Calculations on the point defect O_F (site 2 of 3) in CsY2F7 (space group Cmmm) (site fraction 1/21) with HISS (remark: doubtful) yield a theoretical widest gap near the Fermi level of 5.235 eV.
Calculations on As substituting for P (site 4 of 5) in Ga4Al6P5Sb5 (space group Cm) (10% As) with HSE yield a lattice constant a of 33.68 Å, a lattice constant b of 4.120 Å, a lattice constant c of 7.149 Å, a mean distance from the doped site to its 4 nearest neighbours of 2.489 Å and a change in volume per atom of 0.580 %.
Calculations on V substituting for Zn (site 2 of 2) in Cd2ZnTe3 (space group P1) (1 in 4) with r²SCAN+D3(BJ) yield a substitution energy of 0.8 eV.
With r²SCAN, we obtain for the neutral point defect Li_i in Sc2CrH6 (space group Fm-3m) (simulation box of 36 atoms) a largest shift of a host atom of 0.310 Å.